First-principles data

PET-OMat-S (machine-learned potential) predicts that Ni1 Si1 Sn2 Sr1 (I4mm, no. 107) has a shear modulus (Hill average) of 30.55 GPa, a Young's modulus (Hill average) of 79.29 GPa, an elastic constant C11 of 97.72 GPa, an elastic constant C12 of 48.26 GPa, an elastic constant C13 of 47.27 GPa and an elastic constant C33 of 106.5 GPa. MACE-MPA-0 (machine-learned potential) predicts that O1 Sc6 Sn2 (P-3m1, no. 164) has a shear modulus (Hill average) of 44.63 GPa, a Young's modulus (Hill average) of 112.3 GPa, an elastic constant C11 of 138.9 GPa, an elastic constant C12 of 56.93 GPa, an elastic constant C13 of 39.22 GPa and an elastic constant C33 of 149.5 GPa. PET-OMat-S (machine-learned potential) gives La1 Na1 O4 V1 (P4/nmm, no. 129) (remark: not the ground state) a shear modulus (Hill average) of 44.93 GPa, a Young's modulus (Hill average) of 118.4 GPa, an elastic constant C11 of 192.2 GPa, an elastic constant C12 of 46.43 GPa, an elastic constant C13 of 91.83 GPa and an elastic constant C33 of 129.2 GPa. r2SCAN gives BAl2N3 (Cmc21) a shear modulus (Hill average) of 168.8 GPa, a Young's modulus (Hill average) of 415.0 GPa, a Poisson's ratio (Hill average) of 0.229, a Vickers hardness (empirical estimate) of 25.49 GPa and a longitudinal speed of sound in a polycrystal of 11.90 km/s. PET-OMat-S (machine-learned potential) predicts that Ag1 Au1 Hf1 (I4mm, no. 107) has a shear modulus (Hill average) of 29.35 GPa, a Young's modulus (Hill average) of 82.13 GPa, an elastic constant C11 of 149.5 GPa, an elastic constant C12 of 146.4 GPa, an elastic constant C13 of 100.5 GPa and an elastic constant C33 of 228.8 GPa. LDA predicts that BaSrZnMoO6 (F-43m) has a shear modulus (Hill average) of 77.81 GPa, a Young's modulus (Hill average) of 201.1 GPa, an elastic constant C11 of 249.7 GPa, an elastic constant C12 of 116.7 GPa and an elastic constant C44 of 86.44 GPa. PET-OMat-S (machine-learned potential) gives Zr2InGa (P4/mmm) a shear modulus (Hill average) of 48.40 GPa, a Young's modulus (Hill average) of 124.2 GPa, an elastic constant C11 of 162.0 GPa, an elastic constant C12 of 63.75 GPa, an elastic constant C13 of 61.15 GPa and an elastic constant C33 of 165.8 GPa. Stillinger-Weber (force field) gives Cd2 Se3 Te1 Zn2 (Cm, no. 8) a shear modulus (Hill average) of 30.17 GPa, a Young's modulus (Hill average) of 77.53 GPa, a Poisson's ratio (Hill average) of 0.285, a longitudinal speed of sound in a polycrystal of 4.224 km/s, a transverse speed of sound in a polycrystal of 2.317 km/s and an elastic Debye temperature of 257.6 K. PET-OMat-S (machine-learned potential) gives Ag1 Cu1 Se2 Si1 Te2 Zn1 (P1, no. 1) a shear modulus (Hill average) of 19.84 GPa, a Young's modulus (Hill average) of 52.41 GPa, a highest zone-centre vibration of the computed cell of 346.8 cm⁻¹, an energy of mixing from AgCuZnSiSe4 and AgCuZnSiTe4 in the I-4 structure of 10.58 meV/atom, a Poisson's ratio (Hill average) of 0.321 and a longitudinal speed of sound in a polycrystal of 3.732 km/s. SevenNet-l3i5 (machine-learned potential) gives Cd4 S1 Se2 Te1 (R3m, no. 160) a shear modulus (Hill average) of 21.46 GPa, a Young's modulus (Hill average) of 57.47 GPa, an elastic constant C11 of 85.10 GPa, an elastic constant C12 of 46.96 GPa, an elastic constant C13 of 44.90 GPa and an elastic constant C33 of 91.36 GPa. SevenNet-0 (machine-learned potential) predicts that BaRh2Cu3 (P6/mmm) has a shear modulus (Hill average) of 41.37 GPa, a Young's modulus (Hill average) of 108.6 GPa, an elastic constant C11 of 116.8 GPa, an elastic constant C12 of 60.07 GPa, an elastic constant C13 of 89.72 GPa and an elastic constant C33 of 232.2 GPa. r2SCAN predicts that Ge1 O8 Sn1 Sr4 (C2/m, no. 12) has a shear modulus (Hill average) of 76.30 GPa, a Young's modulus (Hill average) of 191.6 GPa, a Poisson's ratio (Hill average) of 0.255, a longitudinal speed of sound in a polycrystal of 6.360 km/s and a transverse speed of sound in a polycrystal of 3.646 km/s. PBEsol predicts that Al2 S1 Se3 Zn1 (Cm, no. 8) has a shear modulus (Hill average) of 28.06 GPa, a Young's modulus (Hill average) of 70.94 GPa, a highest zone-centre vibration of the computed cell of 427.6 cm⁻¹, an energy of mixing from ZnAl2Se4 and ZnAl2S4 in the P-42m structure of 4.828 meV/atom, a Poisson's ratio (Hill average) of 0.264 and a longitudinal speed of sound in a polycrystal of 4.629 km/s. PBEsol predicts that Bi1 Mg1 Na1 (R-3m, no. 166) has a shear modulus (Hill average) of 16.92 GPa, a Young's modulus (Hill average) of 42.10 GPa, an elastic constant C11 of 53.73 GPa, an elastic constant C12 of 17.86 GPa and an elastic constant C13 of 14.28 GPa. PET-OMAD-S (machine-learned potential) predicts that calcite lutetium borate (R-3c, no. 167) has a shear modulus (Hill average) of 31.45 GPa, a Young's modulus (Hill average) of 86.17 GPa, an elastic constant C11 of 184.3 GPa, an elastic constant C12 of 91.06 GPa, an elastic constant C13 of 88.18 GPa and an elastic constant C33 of 119.0 GPa. PET-MAD-S 1.6 (machine-learned potential) gives MgPt2Ga (P4/mmm) a shear modulus (Hill average) of 57.59 GPa, a Young's modulus (Hill average) of 153.8 GPa, an elastic constant C11 of 227.0 GPa, an elastic constant C12 of 110.7 GPa, an elastic constant C13 of 129.8 GPa and an elastic constant C33 of 206.2 GPa. PET-OMat-S (machine-learned potential) predicts that Ru1 Si2 Ti2 (P4/mbm, no. 127) has a shear modulus (Hill average) of 93.97 GPa, a Young's modulus (Hill average) of 237.6 GPa, an elastic constant C11 of 320.1 GPa, an elastic constant C12 of 150.5 GPa, an elastic constant C13 of 110.0 GPa and an elastic constant C33 of 194.7 GPa. r2SCAN predicts that Ba1 N2 Zr1 (P4/nmm, no. 129) has a shear modulus (Hill average) of 42.27 GPa, a Young's modulus (Hill average) of 112.2 GPa, an elastic constant C11 of 161.1 GPa, an elastic constant C12 of 119.0 GPa and an elastic constant C13 of 73.32 GPa. MACE-MPA-0 (machine-learned potential) gives Ge1 Li1 Sb1 (P6_3mc, no. 186) a shear modulus (Hill average) of 11.00 GPa, a Young's modulus (Hill average) of 29.32 GPa, an elastic constant C11 of 57.18 GPa, an elastic constant C12 of 24.07 GPa, an elastic constant C13 of 19.87 GPa and an elastic constant C33 of 32.68 GPa. SevenNet-0 (machine-learned potential) predicts that C2 Mo1 Nb1 W2 (Pm, no. 6) has a shear modulus (Hill average) of 73.96 GPa, a Young's modulus (Hill average) of 202.6 GPa, a Poisson's ratio (Hill average) of 0.370, a longitudinal speed of sound in a polycrystal of 5.383 km/s, a transverse speed of sound in a polycrystal of 2.447 km/s and an elastic Debye temperature of 349.2 K. Stillinger-Weber (force field) gives Cd7 Se6 Te1 (R3m, no. 160) a shear modulus (Hill average) of 28.50 GPa, a Young's modulus (Hill average) of 72.08 GPa, an elastic constant C11 of 90.20 GPa, an elastic constant C12 of 31.95 GPa, an elastic constant C13 of 29.62 GPa and an elastic constant C33 of 96.64 GPa. PET-OMat-S (machine-learned potential) gives Ag1 Sb1 Sn2 (P4/mmm, no. 123) a shear modulus (Hill average) of 6.94 GPa, a Young's modulus (Hill average) of 19.92 GPa, an elastic constant C11 of 62.73 GPa, an elastic constant C12 of 47.63 GPa, an elastic constant C13 of 45.45 GPa and an elastic constant C33 of 55.26 GPa. PET-MAD-S 1.6 (machine-learned potential) gives Na2HfF6 (P-62m) a shear modulus (Hill average) of 34.16 GPa, a Young's modulus (Hill average) of 88.68 GPa, an elastic constant C11 of 116.1 GPa, an elastic constant C12 of 57.41 GPa, an elastic constant C13 of 35.79 GPa and an elastic constant C33 of 171.5 GPa. MACE-MPA-0 (machine-learned potential) gives Al3 Cu4 Ti1 (I4/mmm, no. 139) a shear modulus (Hill average) of 52.23 GPa, a Young's modulus (Hill average) of 138.1 GPa, an elastic constant C11 of 216.3 GPa, an elastic constant C12 of 65.36 GPa, an elastic constant C13 of 115.1 GPa and an elastic constant C33 of 144.8 GPa.